crystal & symmetry & case & theory & result \\
\hline
Ru-Rh-Pt compound Ru$_{2}$Rh$_{3}$Pt$_{4}$ & C2/m, no. 12 & (100)-oriented surface, film thickness 10.9 Å & DFT (r2SCAN) & mean distance to the nearest neighbour 2.627 Å; distance between the film's outermost nuclei 10.11 Å; shortest distance between two atoms 2.594 Å \\
Sr$_{2}$FeRuO$_{6}$ (strontium iron ruthenium oxide) & Fm-3m, no. 225 & - & hybrid DFT (HSE06) & volume 12.0 Å³ per atom \\
La2NiRuO6 & P21/c & (010) surface, 8.5 Å film & DFT-PBEsol & net magnetic moment 0.29 μB per atom \\
Mn-Fe-Al compound MnFe$_{2}$Al & F-43m, no. 216 & - & PBEsol+DMFT & largest lasting moment of a d shell in the paramagnet 2.283 μB; largest instantaneous moment of a d shell 2.875 μB \\